First-principles data

AlN (P63mc) with P on 2.78% of the N sites (1.3×10²¹ cm⁻³), periodic array of neutral dopants, at the undoped r2SCAN lattice, no spin-orbit coupling
functional: r2SCAN
remark: not checked against measurements; the valence band edge is ill-defined
calculated mean energy of the impurity band in the gap (above the valence band edge): 0.51 eV
calculated bottom of the impurity band in the gap (above the valence band edge): 0.17 eV
calculated top of the impurity band in the gap (above the valence band edge): 0.76 eV
filling of the impurity band in the gap: 100 %
share on P of the impurity band in the gap: 36 %
share on P's neighbors of the impurity band in the gap: 14 %

4H-SiC:Be (P63mc, [Be] = 3.0×10²¹ cm⁻³, 6.25% of Si sites), neutral impurity under periodic boundary conditions, hexagonal-layer site surrounded by 4 C, site-symmetry group 3m, cell held at the undoped r2SCAN lattice, without spin-orbit coupling
functional: HSE06 on r2SCAN geometries
remark: not checked against measurements; another form is close in energy, and other methods may prefer it; its carriers are neither clearly free nor bound; the valence band edge is ill-defined
calculated mean energy of the impurity band in the gap (above the valence band edge): 0.38 eV
calculated bottom of the impurity band in the gap (above the valence band edge): -0.30 eV
calculated top of the impurity band in the gap (above the valence band edge): 0.86 eV
filling of the impurity band in the gap: 22 %
share on Be of the impurity band in the gap: 10 %
share on Be's neighbors of the impurity band in the gap: 59 %